DFT results

compound; system; functional; remark; NQCC C_Q for ¹⁷O [MHz]
a-InGaZnO4 cooled at a rate of 270 × 10¹² K/s; "O atom (bonded to 2 In, 1 Ga and 1 Zn; 3.55 Å from the defect) at an O vacancy (charge 0; the missing O was bonded to 2 In and 1 Zn; nearest metals Zn at 1.7 Å, In at 1.9 Å, In at 2.4 Å, Zn at 2.9 Å and Zn at 3.1 Å)"; LAK on r²SCAN geometries; "such values missed their lab check; a learned potential made the glass"; 2.88